1. Cs2CuAuCl6 (space group I4/mmm): HSE06 theoretical band-gap energy 1.46 eV
2. HfS<sub>4</sub>Se (space group P2/m, #10): TASK theoretical band-gap energy 1.44 eV
3. CoGa<sub>4</sub>Sc<sub>2</sub>Zn (space group Amm2, #38): SG4 theoretical band-gap energy 0.00 eV
4. K2CaBr4 (space group I4/mmm): rMS-RPBEl theoretical band-gap energy 4.80 eV
5. CCrN<sub>2</sub>Nb<sub>2</sub> (space group I4/mmm, #139): r2SCAN theoretical band-gap energy 0.00 eV
6. Ba<sub>2</sub>Zn<sub>3</sub> (space group R-3m, #166): PBEsol theoretical band-gap energy 0.00 eV
7. BiCl<sub>6</sub>Cr (space group C2, #5): AM05+U+SOC theoretical band-gap energy 1.78 eV
8. Cu<sub>2</sub>PtTa (space group Pmmn, #59): r2SCAN theoretical band-gap energy 0.00 eV
9. NbPd<sub>2</sub> (space group Immm, #71), at 9 GPa: HSE12s theoretical band-gap energy 0.00 eV
10. TaNbW6 (space group P4/mmm): PBEsol+DMFT theoretical band-gap energy 0.00 eV
11. Au2CdGeS4 (space group Pmn21), -0.8% biaxial strain in the (100) plane: HSE06 theoretical band-gap energy 2.03 eV
12. C<sub>4</sub>H<sub>6</sub>Cl<sub>10</sub>Ge<sub>4</sub> (space group P-1, #2), -0.5% uniaxial strain along [010]: HISS theoretical band-gap energy 5.96 eV
13. RuZn (space group P4/mmm, #123), on the lattice of FeZn: MS-PBEl theoretical band-gap energy 0.00 eV
14. AuC<sub>2</sub>Na (space group P4/mmm, #123), -1% biaxial strain in the (001) plane: DD-RSH-CAM theoretical band-gap energy 2.70 eV
15. Mo<sub>3</sub>Sb (space group Pm-3n, #223), +3% biaxial strain in the (001) plane, other dimensions held: AM05 theoretical band-gap energy 0.00 eV
16. MnSn<sub>2</sub>Te<sub>4</sub> (space group C2/m, #12), spins parallel: N12-SX theoretical band-gap energy 0.00 eV
17. CFN (space group Imm2), at 1 GPa: HSE06+D3 theoretical band-gap energy 7.51 eV
18. Zn5HgSe3Te3 (space group P3m1), on the lattice of Cd5HgSe3Te3: HSE06 theoretical band-gap energy 0.68 eV
19. C2H4N2Te2 (space group P21/c): LDA theoretical band-gap energy 1.04 eV
20. ordered In<sub>0.8</sub>Ga<sub>0.2</sub>As<sub>0.2</sub>Sb<sub>0.8</sub> (space group Imm2, #44), -1.6% biaxial strain in the (001) plane: HSE06 theoretical band-gap energy 0.22 eV
21. InSbTe<sub>2</sub> (space group C2/m, #12), at 2 GPa: MS2 theoretical band-gap energy 0.27 eV
22. AgAuIn2Te4 (space group I-4): AM05 theoretical band-gap energy 0.00 eV
23. Al<sub>8</sub>CoIrPt<sub>4</sub> (space group C2/m, #12), -2.4% biaxial strain in the (010) plane, other dimensions held: HSE06 theoretical band-gap energy 0.00 eV
24. GaAs5Se6Te3 (space group P3m1): LDA (remark: doubtful: the gap is so narrow that the bands may be crossed or inverted) theoretical band-gap energy 0.05 eV